First-principles data

* AlMe3 adsorbed on amorphous SiO2 with 4.1 Si-CH3 per nm², coverage 0.69 per nm², intact: HSE06-D3//r²SCAN+rVV10 (remark: not checked against measurements; one small patch, and a learned potential made the glass; at best metastable, as a reacted form is lower in r2SCAN+rVV10) adsorption energy relative to ½ Al2Me6 -0.33 eV
* one H2 molecule on free-standing graphene with a divacancy whose 4 rim atoms are replaced by O: RPBE-D3(0) on r²SCAN+rVV10 geometries (remark: r2SCAN+rVV10 missed its lab check on the few such cases measured) adsorption energy at the physisorption minimum (negative for binding) -0.078 eV
* one CH4 molecule on free-standing monolayer h-BN with a ten-atom hole (two fused rings) whose 8 rim atoms each carry one H, the relaxed defect's two sides differ, and one is called the upper: RPBE-D3(0) on r²SCAN+rVV10 geometries (remark: r2SCAN+rVV10 missed its lab check on the few such cases measured) adsorption energy (in its physisorption well on the upper side, negative if bound) -0.215 eV, adsorption energy (in its physisorption well on the way out below, negative if bound) -0.212 eV
* dimethylaluminum chloride (DMAC) adsorbed on F-terminated Si(111) with one F per outermost Si atom, 0.87 intact molecules per nm²: ωB97M-V//r²SCAN+rVV10 (remark: not checked against measurements; an idealized termination; at best metastable, as a reacted form is lower in r2SCAN+rVV10) ΔE_ads relative to ½ [Al(CH3)2Cl]2(g) 0.18 eV
* clean GaN(000-1)-2×2 with Ga adatoms, reaction GaH(g) → GaH* (adsorption of a growth species), 1.05 nm² cell: HSE06-D3(BJ)//r²SCAN+rVV10 (remark: not checked against measurements; a bond of the slab itself opens; includes a rearrangement of the surface) adsorption energy E_ad (more negative means stronger binding) -3.58 eV